Computed values

compound & symmetry & case & method & result \\
\hline
tetragonal Pb$_{4}$SSe$_{2}$Te & P4/mmm & +1% biaxial strain parallel to (001) & GFN1-xTB (tight binding) & min. optical phonon freq. at Γ (imag. as negative) -162.4 cm⁻¹ \\
cubic AlGaAgRu & F$\bar{4}$3m & - & r2SCAN+D3(BJ)-ATM & E$_{form}$ -0.16 eV per atom \\
tetragonal SrB$_{2}$C$_{2}$ & I4/mcm & - & PET-OMAD-S (machine-learned potential) & VRH shear modulus G 94.01 GPa; Young's modulus (Voigt–Reuss–Hill average) 228.4 GPa; C11 384.9 GPa; C12 178.8 GPa; C13 29.03 GPa; C33 151.8 GPa \\
tetragonal AlInP$_{2}$ & I$\bar{4}$2d & -3% biaxial strain parallel to (001) & LAK & V/N 22.8 A^3/atom \\
Na4Se3S & P3m1 & - & HSE06 & E$_{form}$ -0.92 eV per atom \\
cubic AuCaSrSb & F$\bar{4}$3m & - & r2SCAN+rVV10 & V/N 28.1 A^3/atom \\
monoclinic Bi$_{4}$As$_{2}$Se$_{3}$O & Cm & - & r2SCAN & density ρ 7.466 g cm⁻³; mean nearest-neighbor separation 2.517 Å; cell length a 11.18 Å; cell length b 4.071 Å; c lattice constant 13.30 Å; conventional unit-cell parameter β 114.5 degrees \\
monoclinic Cu$_{2}$CaSe$_{2}$ & C2/m & - & HSE06 & V/N 19.9 A^3/atom \\